| crystal | case | theory | remark | out-of-plane IR intensity per cell [km/mol] |
|---|---|---|---|---|
| α-cristobalite SiO2(101) with 4.9 single silanols per nm² | band of the rock of CH3 bonded to Si (mixed with the antisymmetric Si-C stretch of CH3 bonded to Si; the 2nd highest in wavenumber of 3 such; 2 modes per cell) at the reacting site before the step O-SiMe3* + MoO2Cl2 → O-MoO2Cl* + SiMe3Cl (earlier: SiMe3(NMe2) binds at O-H and loses NMe2 as HNMe2), 1.6 nm² cell | r2SCAN+rVV10 | not checked against measurements | 0.2 |